Computed values

Q: What does rev-vdW-DF2 give for a neutral tellurium monovacancy (site 3 of 4) in trigonal Hf₃SSeTe₄ (P3m1, trigonal) (36-atom cell, from the pure elements) (remark: doubtful: it includes the strain energy of another functional's geometry)?
A: The energy of formation is 3.5 eV.

Task: estimate the MACE-MPA-0 (machine-learned potential) result for a neutral Ag-on-Au antisite in Au3Ag7Sn (P3m1) (33-atom cell, from the pure elements).
Answer: energy of formation 0.1 eV

Q: What does PET-OMat-S (machine-learned potential) give for a neutral niobium monovacancy in cubic SnNiNb (F4̄3m, cubic) (24-atom cell, from the pure elements)?
A: The energy of formation is -1.2 eV.

Q: What does DFT-PBEsol give for a neutral Ta-on-Mo antisite (site 3 of 5) in TaMo10 (C2/m) (33-atom cell, Ta-rich)?
A: The energy of formation is -0.6 eV.

Task: estimate the MS-PBEl result for a neutral Pt interstitial in La2Ir3PtSn4 (P-4m2) (30-atom cell, from the pure elements) (remark: doubtful: it includes the strain energy of another functional's geometry).
Answer: energy of formation 0.4 eV

Task: estimate the N12 result for a neutral titanium monovacancy in tetragonal ordered Sr₀.₅Ca₀.₅TiO₃ (I4̄2m, tetragonal) (40-atom cell, from the pure elements) (remark: doubtful: it includes the strain energy of another functional's geometry).
Answer: energy of formation 14.9 eV

Q: What does MACE-MPA-0 (machine-learned potential) give for neutral hydrogen in an interstitial position in orthorhombic Au₄V (Fmmm, orthorhombic) (30-atom cell, V-rich)?
A: The energy of formation is 0.7 eV.

Task: estimate the r2SCAN+SOC result for a neutral aluminum monovacancy in cubic Al₂ScLa (Fm3̄m, cubic) (64-atom cell, from the pure elements).
Answer: energy of formation 1.1 eV

Q: What does SevenNet-0 (machine-learned potential) give for a neutral oxygen monovacancy (5-fold site) in monoclinic PtHfSr₂O₆ (C2/m, monoclinic) (30-atom cell, from the pure elements)?
A: The energy of formation is 3.1 eV.

Task: estimate the DFT-PBEsol result for a neutral germanium-on-rhodium antisite defect in tetragonal GaRh₂LaGe (I4mm, tetragonal) (25-atom cell, from the pure elements).
Answer: energy of formation 1.6 eV

Task: estimate the r2SCAN+SOC result for a neutral yttrium monovacancy in tetragonal BiPt₂Y₂ (P4/mbm, tetragonal) (30-atom cell, from the pure elements) (remark: doubtful: it includes the strain energy of another functional's geometry).
Answer: energy of formation 4.1 eV

Task: estimate the DFT (LDA) result for a neutral hafnium monovacancy (site 2 of 2) in monoclinic ordered HfGe₀.₅Si₀.₅O₄ (C2, monoclinic) (24-atom cell, from the pure elements) (remark: doubtful: it includes the strain energy of another functional's geometry).
Answer: energy of formation 18.6 eV